Simulation summary

1. Hf2 Sn2 Ta3 W1 in Pm: PET-OMat-S (machine-learned potential) energy of mixing from HfW2Sn and HfTa2Sn in the P21/m structure -27.68 meV/atom